Calculated properties

gas-phase reaction Hf(CH3O)3Cp + cyclo[NHSiH2NHSiH2] → Hf(cyclo[NSiH2NHSiH2])(CH3O)3 + CpH, second reactant: a molecular model of a silazane ring of two Si; surface modeled: silicon nitride
functional: ωB97M-V//ωB97X-D3(BJ)
remark: not checked against measurements; a structure keeps a stray imaginary mode
enthalpy barrier at 298 K with respect to the free reactants on the singlet potential energy surface: 96.1 kJ mol⁻¹

Σ53 (950)[001] symmetric tilt grain boundary in bcc Ta
functional: RPBE
remark: not checked against measurements; may depend on the cell's size
work of separation into two free surfaces: 3.35 J/m^2

a-HfO₂ with a surface OH coverage of 6.7 per nm², reaction O-H* + HfCp(NMe2)3 → O-Hf(C5H5)(NMe2)2* + HNMe2 (HfCp(NMe2)3 = (cyclopentadienyl)tris(dimethylamido)hafnium) at a full inhibitor layer of butylamine (bound by BuNH2 + OH* → C4H10N* + H2O; 4.2 per nm²), less one molecule per cell,, A = 1.19 nm², P = 10 Pa
functional: transition-state theory on HSE06-D3(BJ)//r2SCAN+rVV10
remark: not checked against measurements; a surface atom is drawn up, over an unknown barrier; from a constrained structure, not a true saddle; one patch of a glass that a learned potential made; the separated products may be too high; the top may be a constrained point on the way into the layer; with estimated vibrations
log10 of the net rate per site in s⁻¹ at 150 °C, ignoring competing reactions: -15.2
log10 of the net rate per site in s⁻¹ at 250 °C, ignoring competing reactions: -13.7
log10 of the net rate per site in s⁻¹ at 350 °C, ignoring competing reactions: -12.6

an isolated pair of neutral Ne and Y atoms, lowest electronic state found, spin-unrestricted
functional: scalar-relativistic r2SCAN
remark: spin-contaminated, so the true ground state's may differ
number of excess majority-spin electrons at a distance of 2.2 Å: 1
number of excess majority-spin electrons at a distance of 2.4 Å: 1
number of excess majority-spin electrons at a distance of 2.6 Å: 1
number of excess majority-spin electrons at a distance of 2.8 Å: 1
number of excess majority-spin electrons at a distance of 3 Å: 1
number of excess majority-spin electrons at a distance of 3.25 Å: 1

beta-Si₃N₄, V_N-Si_N pair, first N site 3-coordinate by Si, mean 1.73 Å, second N site 3-coordinate by Si, mean 1.74 Å, spin-only moments 1 μB (charge +1) and 0 μB (charge 0), charge 0 in a higher-lying local minimum
functional: DFT-r2SCAN
remark: this method missed its lab check
E(+1/0) - E_VBM: 1.45 eV
E_CBM - E(+1/0): 3.53 eV

interstitial Cl in amorphous InGaZnO4, mean over sites, Fermi level at the conduction band minimum, against ½Cl2
functional: DD-PBE0
remark: a learned potential made the glass; not checked against measurements
E^f (q = -1): -1.13 eV

AlHBr₂(ads) on Al₃Ti(110) with Al termination
functional: rev-vdW-DF2
remark: this method missed its lab check
binding energy to the surface (negative if bound): -2.12 eV
reaction energy of formation from solid aluminum, gaseous HBr and gaseous H₂: -3.76 eV

initially bare Mo(110), after adsorbing 4.8 S per nm², 0.84 nm² cell
functional: r2SCAN+rVV10
remark: from a provisional projection
average ICOHP of the S-Mo bonds for added S coordinated to 3 Mo: -3.21 eV
avg. S-Mo bond order from ICOBI, added S on 3 Mo: 0.55

PtSi (Pnma, no. 62), vacancies created by randomly removing Pt atoms, Pt-site fraction 12%, overall site fraction 6.0/100, no phonons, direction-averaged
functional: r2SCAN + Kubo-Greenwood on PBEsol geometries
remark: not checked against measurements; the perfect host distorts too; part may come from the host's own distortion
electrical resistivity in the T → 0 limit: 143 μΩ-cm
residual resistivity per unit defect concentration: 24 μΩ cm per % of sites

AlAs, Cu_Al defect, charge state -2
functional: HSE06 (partly with r2SCAN force constants) + T-matrix
remark: not checked against measurements; the defect's scattering is probably a little low; a weak resonance can come from the cell's size
ν_res for phonon scattering: 2.1 THz

few-layer WS₂ (N = 3) in the AbA CaC AbA configuration, stacking order: bottom → top, anions: uppercase, applied field: D/ε0 out of plane, positive direction: up, geometry: fixed, step: top vacuum − bottom vacuum, bare field drop: excluded
functional: r2SCAN+rVV10
remark: not checked against measurements
potential step at an applied field of 2 V/nm: 3059.1 mV

α-Al₂O₃ (R-3c, no. 167), Hᵢ-Hf_Al pair, charge -2, C1 symmetry, local vibrational mode: the highest of 3, an asymmetric Al-H-Hf stretch
functional: DFT-r2SCAN
fraction of the mode's kinetic energy localized on the defect's H atom: 0.98
angle of the mode eigenvector to the crystallographic c axis at the defect's hydrogen atom: 81 °

GaN (wurtzite), Yb content 8.33% of cation sites, cell and ions relaxed to zero stress, single Ga₄₄Yb₄N₄₈ SQS cell
functional: DFT-r2SCAN
remark: not checked against measurements
√(C33^D/ρ): 7.29 km/s

gaseous CFCl2Br, name: bromodichlorofluoromethane
functional: r2SCAN-D4//ωB97X-D3(BJ)
remark: this method's mean absolute error is over its lab check's limit
vertical ionization energy: 10.59 eV

OH/4H-SiC(0001) (1 OH on every top-layer Si), O atom (bonded to O and Si of the surface) of reacted atomic O (turned into HO2 (with OH from the slab, on Si)), coverage = 1.02/nm2
functional: r2SCAN on r2SCAN+rVV10 geometries
remark: an idealized termination; other products may be lower; less sure, as electrons probably drifted into a level that the hole pulls down
Bader charge on core-ionised O, counting the hole's positive charge: -0.46 e
change in adsorbate Bader electron population from the ground state to the core-hole state (overestimates electron transfer): 0.63

hydroxylated α-cristobalite SiO₂(101) (4.9 OH/nm², single silanols), etch step (*O)3SiF + HF(g) + MeOH(g) → (*O)2SiF2 + *OH + CH3OH(g) (HF breaking the Si-O back bond, with MeOH as the proton's relay), supercell cross-section 1.63 nm²
functional: HSE06-D3(BJ)//r2SCAN+rVV10 with a ωB97M-V cluster correction
remark: r2SCAN+rVV10 missed its lab check on barriers; a better way to the gas may need less
effective barrier (largest energy rise from an earlier to a later state along the pathway, including desorption): 1.60 eV

Si₀.₅Ge₀.₅(100)-(2×1) with the dangling bond of each dimer atom saturated by one H, reaction Ge-H* + SiH3Me → Ge-SiH2Me* + H2 (SiH3Me = methylsilane), A = 1.22 nm², P = 10 Pa
functional: transition-state theory on HSE06-D3(BJ)//r2SCAN+rVV10
remark: r2SCAN+rVV10 missed its lab check on sticking probabilities; one random arrangement of the alloy
log10 of the net rate per site in s⁻¹ at 150 °C, ignoring competing reactions: -17.9
log10 of the net rate per site in s⁻¹ at 250 °C, ignoring competing reactions: -14.1
log10 of the net rate per site in s⁻¹ at 350 °C, ignoring competing reactions: -11.5
log10 of the net rate per site in s⁻¹ at 450 °C, ignoring competing reactions: -9.6

CH2 adsorbed on Hf/N-terminated HfN(100)
functional: r2SCAN+rVV10//rev-vdW-DF2
remark: the same calculation in rev-vdW-DF2 missed its lab check; the program warned about an electronic state
formation energy relative to CH₄(g) and H₂(g): 0.86 eV

SiH₃(NiPr₂) precursor or reactant on an unpassivated β-Ga₂O₃(010) surface, coverage 0.73 per nm², reacted: split into SiC6H16N (on Ga and O) and H (on Ga), 1 Si-H bond opened
functional: r2SCAN+rVV10
remark: not checked against measurements; the surface is metastable, as it has a lower form; other products may be lower
adsorption energy of the reacted state relative to the gas-phase molecule (negative if exothermic): -3.62 eV

CH3NCH2 adsorbed on Mo/Si-terminated tetragonal MoSi2(110)
functional: rev-vdW-DF2
remark: this method missed its lab check
binding energy to the surface (negative if bound): -2.15 eV
formation energy referenced to gas-phase CH₄, NH₃ and H₂: 0.96 eV

gas-phase dissociative electron attachment e⁻ + HfCp2Cl2 → HfCp2Cl + Cl⁻
functional: B2GP-PLYP-D3(BJ)//ωB97X-D3(BJ)
remark: not checked against measurements
reaction threshold energy from thermochemistry at 0 K: 1.21 eV

Xe + Hf system (two neutral atoms in free space), most stable electronic state found
functional: scalar-relativistic r2SCAN
HOMO energy at 0.4 Å: -5.00 eV
HOMO energy at 0.45 Å: -4.58 eV
HOMO energy at 0.5 Å: -4.96 eV
HOMO energy at 0.6 Å: -4.41 eV
HOMO energy at 0.7 Å: -4.05 eV
HOMO energy at 0.8 Å: -3.91 eV

w-AlN with 6.25% Hf and 2.08% compensating vacancies on the cation sublattice, (0001) monodomain film, in-plane biaxial strain +2%, a single quasi-random Al₄₄Hf₃N₄₈ configuration
functional: r2SCAN+rVV10
remark: not checked against measurements
piezoelectric stress constant e33: 2.23 C/m2
piezoelectric stress constant e31: -0.48 C/m2
piezoelectric stress constant e15: -0.18 C/m2
effective piezoelectric stress coefficient e31,f of a clamped film: -1.38 C/m2

the (21-31) twin boundary in WC-type WC
functional: DFT-PBEsol
remark: not checked against measurements
γGB: 3.751 J/m^2

H–I bond scission of HI* to H* + I* over the Si termination of tetragonal WSi₂(112)
functional: RPBE//rev-vdW-DF2
forward barrier Ea,fwd, referenced to the adsorbed reactant: 0.08 eV
transition-state energy relative to the gas-phase reactant: 0.11 eV

Al(CH₃)/IrAl(110), Al/Ir-terminated surface, cell cross-section 1.02 nm^2
functional: r2SCAN+rVV10//rev-vdW-DF2
remark: not checked against measurements
average formation energy per adsorbed species at 1.0 per square nanometre, referred to solid aluminum and the gases CH₄ and H₂: -1.43 eV
average formation energy per adsorbed species at 2.9 per square nanometre, referred to solid aluminum and the gases CH₄ and H₂: -1.42 eV
average formation energy per adsorbed species at 3.9 per square nanometre, referred to solid aluminum and the gases CH₄ and H₂: -1.35 eV
average formation energy per adsorbed species at 5.9 per square nanometre, referred to solid aluminum and the gases CH₄ and H₂: -1.32 eV
average formation energy per adsorbed species at 6.8 per square nanometre, referred to solid aluminum and the gases CH₄ and H₂: -1.21 eV
average formation energy per adsorbed species at 7.8 per square nanometre, referred to solid aluminum and the gases CH₄ and H₂: -1.05 eV

reaction Ru(acac)3* + H* → Ru(acac)2* + Hacac* on Ru(10-11), Hacac: acetylacetone (enol), acac: acetylacetonate
functional: optB88-vdW//rev-vdW-DF2
remark: the same calculation in rev-vdW-DF2 missed its lab check; close to its periodic image, so may depend on the cell's size; the saddle is only one stage's, and another may be higher; the barrier may be far too high, as the path may not begin at the reactant's lowest pose; DFT didn't follow the whole path
E_act vs. separately adsorbed reactants: 1.58 eV

Ge (Fd-3m), interstitial K at the extrinsic stacking fault on (111), charge +1
functional: HSE06 on r2SCAN geometries (VASP)
remark: not checked against measurements
segregation energy at the most favorable site in or next to the fault (negative if bound): -1.267 eV

gas-phase dissociative ionization e⁻ + ZrEtCl2 → ZrEtCl⁺ + Cl + 2 e⁻
functional: CCSD(T)//ωB97X-D3(BJ)
remark: not checked against measurements
reaction threshold energy from thermochemistry at 0 K: 11.74 eV

gaseous [LiI]2
functional: PBE0-D3(BJ)
molecular dipole: 0.00 D
ε_HOMO: -7.09 eV
calculated ε_LUMO − ε_HOMO: 6.06 eV
zero-point vibrational energy (ZPVE): 10.1 kJ mol⁻¹
standard absolute molar entropy, 298 K: 332 J/(mol K)
harmonic wavenumber of the most intense infrared absorption: 438 cm^-1

a 5-atom Ru cluster on monolayer 1T-PtSe2, lowest form found, unreacted with the surface
functional: r2SCAN+rVV10
remark: this method missed its lab check; rests on an intact structure that is metastable against reacting with the surface
binding energy per atom relative to isolated adatoms (positive = bound): 0.94 eV
E_(N−1) + E1 − EN (adsorbed clusters and isolated adatom): 1.53 eV
excess energy per atom relative to the bulk metal: 2.70 eV
cohesive energy per atom of the adsorbed cluster, including its bonding to the surface, vs. free atoms (positive = bound): 3.97 eV
fragmentation energy into adsorbed clusters of 3 and 2 atoms: 3.02 eV

AlN (wurtzite), B content 12.5% of cation sites, cell and ions relaxed to zero stress, single Al₄₂B₆N₄₈ SQS cell
functional: r2SCAN+rVV10
ρ: 3.317 g/cm3
ω_eff,⊥ of the polar phonons (⊥ c): 663 cm^-1
ω_eff,∥ of the polar phonons (∥ c): 618 cm^-1